Computed values

InAg$_2$Zr (P4mm, no. 99) / PBEsol / lowest optical phonon at the zone centre (negative if imaginary): 95.29 cm⁻¹
Ag$_2$SrBaS$_2$Se (Cm, no. 8) / PBEsol (remark: doubtful) / mean electronic relative permittivity: 7.412 / long-wavelength refractive index (mean over directions): 2.723
InAgGeSe$_4$ (I-4, no. 82), +0.5% uniaxial strain along [001] / HSE06 / calculated smallest direct gap: 1.899 eV / energy relative to the unstrained cell: 0.055 meV/atom / uniaxial stress, positive in tension: 0.135 GPa
MnPd5 (P-62m) / PBEsol (remark: not the ground state) / volume: 14.5 Å³ per atom
V$_3$Zr$_3$C$_5$N (P4/mmm, no. 123) / r²SCAN+D3(BJ) / magnetic moment: 0.18 μB per atom
TlKI$_2$ (R3m, no. 160) / PBEsol / electron effective mass: 0.34 electron masses
BAl6P6As (R3m) / LDA (remark: doubtful: it includes the strain energy of another functional's geometry) / formation energy: -0.42 eV per atom
CdCuAgSiTe$_4$ (I-4, no. 82) / CAM-B3LYP+SOC / bulk modulus: 46 GPa
Pd$_2$PtMg (P4/mmm, no. 123) / PET-OMAD-S (machine-learned potential) / bulk modulus: 171 GPa
Ga2AlPSb2 (Imm2) / r²SCAN / hole mass (harmonic mean over directions): 0.137 m_e / shear modulus (Hill average): 38.76 GPa / Young's modulus (Hill average): 96.57 GPa / Poisson's ratio (Hill average): 0.246 / Vickers hardness (empirical estimate): 5.852 GPa
B$_7$P$_2$Bi$_3$Sb$_2$ (R3m, no. 160) / r²SCAN / volume: 17.3 Å³ per atom
TiNbMoZn (P4mm), -3% uniaxial strain along [001] / r²SCAN / density of states within about 0.2 eV of the Fermi level: 0.767 states/eV per atom / mean Fermi velocity: 3.029 10⁵ m/s / energy relative to the unstrained cell: 7.815 meV/atom / uniaxial stress, positive in tension: -5.564 GPa
V2AlZn5 (C222) / AM05 / magnetic moment: 0.53 μB per atom
NbY$_6$O$_{12}$ (R-3, no. 148) / PBEsol / volume: 13.3 Å³ per atom
MgRb$_2$CsBr$_5$ (Immm, no. 71), -1.5% biaxial strain in the (100) plane / PET-MAD-S 1.6+D3(BJ) (machine-learned potential) / volume: 35.5 Å³ per atom
AlTaSi (Fdd2, no. 43) / HSE06 / lowest optical phonon at the zone centre (negative if imaginary): 97.52 cm⁻¹